Relaxed structures from a DFT study of the gas-phase protolysis RuOF4 + (CH3)3CNH2 → RuO((CH3)3CNH)F3 + HF

They can include metastable forms and fragments. Learned potentials proposed many of the starting structures.

A free molecule (4 C, 3 F, 10 H, 1 N, 1 O and 1 Ru atoms, singlet), relaxed in ωB97X-D3(BJ):
20
pbc="F F F"
Ru 2.186 -0.422 0.879
C -1.317 1.485 -0.36
H -1.345 2.043 0.589
H -2.353 1.299 -0.679
H -0.836 2.112 -1.128
C -0.58 0.148 -0.196
C -1.253 -0.683 0.901
H -0.751 -1.65 1.031
H -2.302 -0.87 0.628
H -1.238 -0.14 1.859
C -0.54 -0.597 -1.535
H -0.046 0.018 -2.303
H -1.567 -0.81 -1.871
H 0.003 -1.546 -1.44
N 0.792 0.52 0.222
H 1.051 1.496 0.098
F 1.373 -2.027 0.344
F 3.088 1.213 0.65
F 3.555 -1.077 -0.173
O 2.078 -0.513 2.484

The products' complex (4 C, 4 F, 11 H, 1 N, 1 O and 1 Ru atoms, singlet), relaxed in ωB97X-D3(BJ):
22
pbc="F F F"
Ru 2.157 -0.654 -0.108
F 3.026 1.067 -0.054
F 1.245 -2.172 -0.714
F 2.968 -0.754 -1.756
F 1.558 3.014 0.507
O 2.614 -1.161 1.355
C -1.581 1.104 0.429
H -1.283 1.437 1.435
H -2.658 0.88 0.444
H -1.413 1.932 -0.278
C -0.805 -0.153 0.007
C -1.021 -1.269 1.034
H -2.095 -1.495 1.104
H -0.493 -2.186 0.744
H -0.671 -0.951 2.028
C -1.222 -0.578 -1.405
H -1.048 0.24 -2.121
H -2.296 -0.818 -1.411
H -0.663 -1.463 -1.735
N 0.619 0.271 0.011
H 0.768 1.267 0.182
H 2.294 2.442 0.304

The reactants' complex (4 C, 4 F, 11 H, 1 N, 1 O and 1 Ru atoms, singlet), relaxed in ωB97X-D3(BJ):
22
pbc="F F F"
Ru 2.309 -0.367 0.486
F 2.32 -0.019 -1.353
F 3.139 1.319 0.603
F 1.633 -2.049 -0.026
F 3.971 -1.14 0.388
O 1.799 -0.422 2.007
C -1.154 -0.827 1.036
H -0.459 -1.678 1.052
H -2.172 -1.219 0.898
H -1.119 -0.317 2.013
C -0.824 0.135 -0.105
C -1.838 1.285 -0.152
H -1.888 1.817 0.813
H -2.842 0.89 -0.37
H -1.582 2.01 -0.94
C -0.768 -0.587 -1.451
H -1.756 -1.019 -1.669
H -0.515 0.113 -2.263
H -0.022 -1.391 -1.44
N 0.522 0.754 0.161
H 0.447 1.393 0.951
H 0.801 1.318 -0.64
